First-principles data

Calculations on an interstitial Cl atom in tetragonal NbAl3 (space group I4/mmm) (p(HCl) = p(H2) = 1 bar, assuming no compound formation) with PBEsol on rescaled r2SCAN geometries (remark: not checked against measurements) yield a log10 of the chlorine solubility (atoms per host atom) at 100 °C of -81.0, a log10 of the chlorine solubility (atoms per host atom) at 400 °C of -46.9 and a log10 of the chlorine solubility (atoms per host atom) at 800 °C of -31.0.
Calculations on an interstitial Cl atom in trigonal Ta2C (space group P-3m1) (Cl on the C site with the host atom pushed off it, p(Cl2) = 1 bar, assuming no compound formation) with r2SCAN (remark: not checked against measurements; the lowest interstitial has a host atom off its site, which may take a high barrier to reach; in the undisturbed crystal it would dissolve less, bind to vacancies more strongly and perhaps move faster) yield a log10 of the chlorine solubility (atoms per host atom) at 100 °C of -68.1, a log10 of the chlorine solubility (atoms per host atom) at 400 °C of -39.6 and a log10 of the chlorine solubility (atoms per host atom) at 800 °C of -26.4.